Simulation summary

CH3CH2OH* → CH2CH2OH* + H* on Ir(111) with 2.5 Me-amd per nm², 1.61 nm² cell, Me-amd: N,N'-dimethylacetamidinate; harmonic transition-state theory on rev-vdW-DF2 (remark: this method missed its lab check on clean surfaces' barriers; any barrier to entering the layer is left out); log10 of the reactive sticking coefficient at 300 °C, neglecting site blocking by the layer: -5.8
amorphous indium silicon oxide (In:Si = 5:1 in atomic ratio) with interstitial hydrogen, 155-atom cell, configuration 5; DD-PBE0 + transition-state theory with r2SCAN prefactors (remark: a learned potential made the glass; the activation energy is too high, to judge by measurements on In-Ga-Zn oxides); E_a from an Arrhenius fit of the defect diffusivity over 100–400 °C, charge state +1: 1.17 eV; log10 D_0 (cm²/s), q = +1, 100–400 °C: -1.3
reaction SiH4* + Cl* → SiH3* + HCl* on Ni-terminated δ-Ni2Si(100) (axes b < a < c) precovered with 5.7 Cl per nm², A = 1.05 nm²; harmonic transition-state theory on optB88-vdW//rev-vdW-DF2 (remark: the same calculation in rev-vdW-DF2 missed its lab check on clean surfaces' barriers; the barrier may be too high, as the path starts above the reactants' lowest state); log10 of the forward reaction rate per site in s⁻¹ at unit coverages and 200 °C: -2.3; log10 of the forward reaction rate per site in s⁻¹ at unit coverages and 300 °C: 0.5; log10 of the forward reaction rate per site in s⁻¹ at unit coverages and 400 °C: 2.4
ordered Hf0.5Zr0.5O2 (space group Pc, No. 7), pair made of Hf-site Mg and an interstitial H atom, M_tot = 1 μ_B at q = -2, M_tot = 0 μ_B at q = -3; DD-r2SCAN (remark: one charge is never the lowest (negative U); a lower electronic state was found; the pair isn't bound at some charges; such values missed their lab check); vertical photoionization energy for electron emission from charge state -3: 5.09 eV
intermediate in the gas-phase ligand-exchange reaction ReF6 + BH3 → ReHF5 + BH2F, 2S+1 = 2, both reacting bonds (old and new) present; ωB97X-D3(BJ); r(B–F) for the bond made in the reaction: 1.46 angstrom; Mayer bond order of the B–F bond formed in the reaction: 0.72
reaction Zr(N(CH3)2)4* → Zr(CH3NCH2)(N(CH3)2)3* + H* on Al-terminated D023-ZrAl3(110); rev-vdW-DF2 (remark: this method puts whole depositions too far uphill); energy of reaction with all species adsorbed separately: -0.27 eV
3C-SiC, pair made of Si-site B and a Si-site vacancy, 3C polytype, charge -1, spin 1, about Cs symmetry, nucleus: Si with 4 C at 1.84 to 1.90 Å, 3.73 Å from the atom with the most spin, mean of 2 alike; DD-PBE0 on HSE06 geometries (remark: the ground state is unsure; may be spin-contaminated; the isotropic part lacks core polarization); ²⁹Si isotropic hyperfine coupling constant: 13.3 MHz; ²⁹Si anisotropic HFCC A_aniso (A∥ = A_iso + 2A_aniso): 0.35 MHz
H-precovered GaN(0001), reaction N2H4(g) + H* → N2H3* + H2(g) (exchange with a surface group; the molecule's H atom bonds to the surface group's H atom, and the rest of the molecule stays on the surface) at a surface Ga atom, three out of four top-layer atoms carry H, 1.05 nm² simulation cell; transition-state theory on RPBE//r2SCAN+rVV10 (remark: not checked against measurements); log10 r (r in s⁻¹ per free site), from the gas phase at 1 Torr and 700 °C: -0.4; log10 r (r in s⁻¹ per free site), from the gas phase at 1 Torr and 900 °C: -0.1; log10 r (r in s⁻¹ per free site), from the gas phase at 1 Torr and 1100 °C: 0.2; lg(k/s⁻¹), intermediate → TS, at 700 °C: 6.3; lg(k/s⁻¹), intermediate → TS, at 900 °C: 7.5; lg(k/s⁻¹), intermediate → TS, at 1100 °C: 8.4
Mn substituting for Al at the Σ3 (112)[1-10] symmetric tilt grain boundary of L1₂ Al3Sc, 1.22 at/nm² of solute; r2SCAN + Landauer transport (remark: this method missed its lab check on pure metals' clean boundaries; what a magnetic solute adds depends strongly on the functional; may not be converged); specific resistance for spin-up electrons: 3.79 fΩ m²; spin-down RA product: 3.82 fΩ m²
Ge(110):H with one H on every top-layer Ge atom, after uptake of 2.2 HCl per nm², cell area 1.36 nm²; r2SCAN+rVV10 (remark: a rebuilt layer, which a real surface needn't reach; this method missed its lab check on level shifts); vacuum-referenced VBM of the slab's upper half: -5.03 eV; LUMO level of the upper half of the slab relative to vacuum: -3.90 eV
F at the Σ3 (112)[1-10] symmetric tilt grain boundary in fcc Cu, substituting for Cu, 6.39 solute atoms per nm²; LAK + Landauer transport (remark: the same calculation in r2SCAN missed its lab check on pure metals' clean boundaries; the solute changed the boundary's structure; may not be converged); added area-specific resistance vs. the undoped boundary: 0.873 fΩ m²; specific resistance (resistance × area): 0.982 fΩ m²; mean probability of electron backscattering at the interface: 52.5 %; Landauer–Büttiker conductance per unit area: 0.5345 ×10¹⁵ S/m²
cubic ZnTe (space group F-43m, No. 216), interstitial H atom, M_tot = 1 μ_B at q = 0, M_tot = 0 μ_B at q = -1; HISS (remark: one charge is never the lowest (negative U); one vibration describes it poorly; from an extrapolated curve; such barriers missed their lab check, and real ones can be far lower); Marcus barrier height for electron trapping at the defect with charge 0: 0.01 eV; classical barrier for hole capture at charge state -1 (configuration-coordinate diagram): 0.11 eV; E_b (Marcus), hole capture, q = -1: 0.07 eV
the aqueous cleavage of the Mo-O bond of MoO2(OH)-OMoO2OH (a cluster model of MoO3) by water, 4 further explicit waters, in pure water, hydrolysis; ωB97M-V/C-PCM//B3LYP-D4 (remark: this method missed its lab check; the metal has fewer neighbors than in many solids, so may react far more easily than its film; the metal may hold too few waters; ωB97M-V's barriers on metals are below measured ones; forms with a further bridge, which can be much lower, were left out); activation free energy at 25 °C (largest rise from the reactants or any earlier minimum): 34.4 kJ/mol; log10 of the pseudo-first-order Eyring rate constant per bond in s⁻¹ at 25 °C in pure water: 6.8
amorphous In-Zn oxide (In:Zn = 1:5), Zn atom (with a share of the trapped electrons; neighbours O at 2.00, 2.03 and 2.06 Å; nearest metal Zn at 2.53 Å; 1.88 Å from the defect) at an O vacancy holding one H (charge -1; as H on metal; the missing O was bonded to 4 Zn; nearest metals Zn at 1.7 Å, Zn at 1.8 Å, Zn at 1.9 Å, Zn at 2.1 Å and Zn at 3.2 Å); HSE06 ΔSCF on r2SCAN geometries (remark: not checked against measurements; a learned potential made the glass; it may ionize in a larger cell; metals trap two of the electrons, and in HSE06 such forms are almost never as stable as charge +1; without the cell's charged background, about 0.2 eV higher per unit of positive charge); Zn 2p binding energy relative to the average for zinc in the defect-free film: -0.37 eV
gas-phase protolysis NbCp(CO)4 + HCl → NbCl(CO)4 + CpH; ωB97X-D3(BJ); interatomic distance R(Nb-Cl) of the newly created bond in the first product: 2.33 angstrom; MBO(Nb–Cl) for the new bond in the first product: 0.96; Hirshfeld partial charge on the Nb atom of the first product: 0.44 e; r(H–C) for the bond formed in the second product: 1.11 angstrom; Mayer bond order of the new H-C bond in the second product: 0.92
Dy/F co-substituted rutile TiO2 (1 Ti-site Dy and 1 O-site F per 16 f.u.), Cm symmetry, lowest in energy of the configurations tested, zero-stress cell, axes as in ideal rutile (a ≤ b), single domain at constant strain and 0 K; r2SCAN+rVV10 with PBEsol's Born charges and ε∞ (remark: this method missed its lab check; the rutile cell can't hold a distortion that may lower it; the cell is polar, so this may be a frozen ferroelectric's response; undoped rutile TiO2 comes out much too soft); large-signal permittivity along c over ±1 MV/cm: 212; polarization change ΔP along c under an applied field of 1 MV/cm: 18.70 μC cm⁻²; stored energy density U under an electric field of 1 MV/cm along c: 8.89 J/cm³